First-principles data

Within rev-vdW-DF2//r2SCAN+rVV10, the ligand transfer O* + Hacac → O-H* + acac*, which hands acac to a top W atom (originally bonded to 5 O) on m-WO3(001), clean surface (cell area 1.08 nm²) (remark: not checked against measurements; a higher saddle may lie on the way; a lower path may exist; its electronic state is in doubt; the saddle covers only part of the step; the saddle may be that of another motion) is found to have an activation barrier (from the adsorbed state) of 3.64 eV, a transition-state energy (relative to the separated reactants) of 2.51 eV and an overall barrier (largest rise from any state to a later one) of 3.64 eV.
pristine p(2×2)-reconstructed Si0.5Ge0.5(100) slab with tilted dimers after H adsorption at 4.9 per nm² (cell area 1.23 nm²) was studied in HSE06//r2SCAN+rVV10 (remark: one random arrangement of the alloy; r2SCAN+rVV10 missed its lab check on level shifts), where its shift of the vacuum level from the unmodified surface (against the potential deep in the slab) equals -0.19 eV.
Within PBEsol, the band of the Ir-C stretch of CH2 bonded to C and Ir (mixed with the skeletal bend at CH2 bonded to two C; one mode per cell) at the reacting site after the step Ru(EtCp)2 → C14H17Ru* + H* (Ru(EtCp)2 dissociates at a C-H bond of an ethyl's CH3) on bare (111)-oriented Ir (simulation cell of 1.0 nm²) (remark: not checked against measurements; the product may have lower forms) is found to have an infrared intensity (per cell, field normal to the surface) of 0.0 km/mol.
Within r2SCAN, calcium diffusion by exchange with a vacancy in W (wolfram) (#229) (substitutional on the W site, paired with V_W) is found to have a Bader charge of Ca (at the transition state) of 1.10 e, a magnetic moment of Ca (at the transition state) of 0 μB, a relaxation volume (at the transition state) of 1.4 Å³ and a shortest Ca-W distance (at the transition state) of 2.78 Å.
An O atom (neighbours Ga at 1.85 Å (which has 4 O), Ga at 1.86 Å (4 O), Ga at 1.96 Å (5 O); 3.0 Å from the defect) at an O vacancy (charge +2; the missing O was bonded to 3 Ga; nearest metals Ga at 2.2 Å, Ga at 2.6 Å, Ga at 2.6 Å, Ga at 3.1 Å and Ga at 3.2 Å) in amorphous indium gallium oxide with an atomic In:Ga ratio of 1:2 was studied in LAK with a full core hole on r2SCAN geometries (remark: such values missed their lab check; a learned potential made the glass; includes a lasting rearrangement of the glass), where its shift of the onset of the O K-edge absorption (relative to the same atom without the defect) equals -0.39 eV and its shift of the centroid of the O K-edge absorption (relative to the same atom without the defect) equals 0.03 eV.
The reaction Si-N + H2S → Si-SH + H-N of one molecule with one Si-N bond in amorphous SiOCN with 11% H (modelled as Si40O40N18C10H14) (at one 1.75 Å bond picked for a low product, with the attacked Si bonded to 2 O and 2 N, and the leaving N to 3 Si at angles of 125° and 126° to the bond) was studied in transition-state theory on r2SCAN+rVV10 (remark: not checked against measurements; the glass is a bond-switching model; may be several orders of magnitude too high; no tunnelling or back reaction), where its log10 of the rate constant in s⁻¹ (once the molecule is beside the bond, 25 °C) equals -16.3 and its log10 of the rate per bond in s⁻¹ (in equilibrium with the gas at 1 bar, 25 °C) equals -16.4.
Within DD-PBE0 on HSE06 geometries, osmium at the zirconium position (Os_Zr) in baddeleyite (zirconium(IV) oxide) (charge -3, spin 1/2, about C1 symmetry, nucleus: Os with 4 O at 1.97 to 2.09 Å and 1 Zr at 2.64 Å, part of the defect and with the most spin) (remark: transition-metal guests' couplings missed their lab check; this charge is never the stable one; much of the isotropic part may be the PAW potential's error; the PAW potential made test molecules' isotropic parts too large; the orbital term is left out, and may be large; the isotropic part lacks core polarization) is found to have an isotropic ¹⁸⁹Os hyperfine coupling a of -311 MHz.
Within rev-vdW-DF2, the reaction Zr(MeCp)2* → Zr(cyclo[C(CH2)CHCHCHCH])(MeCp)* + H* on Al-terminated D023-ZrAl3(110) is found to have a C-H distance in the transition state (breaking bond) of 1.72 Å, a magnitude of the transition state's imaginary frequency (rigid slab) of 895 cm-1, a net Bader charge on the adsorbate in the transition state of -0.60 e and a zero-point correction to the forward barrier of -0.19 eV.